We ran HISS on a Mo_{Zn} center in wurtzite zinc monoxide (spin state with total moment 0 μB for defect charge +4 and 1 μB for defect charge +3) (remark: an unsure charge correction; such values missed their lab check) and found that its relaxation energy (charge +4, from the geometry of charge +3) is 1.17 eV, its Huang Rhys factor (charge +4, from the geometry of charge +3) is 39, its effective phonon energy (charge +4, along the +4/+3 configuration coordinate) is 27 meV, its relaxation energy (charge +3, from the geometry of charge +4) is 1.29 eV, its Huang Rhys factor (charge +3, from the geometry of charge +4) is 43 and its effective phonon energy (charge +3, along the +4/+3 configuration coordinate) is 27 meV.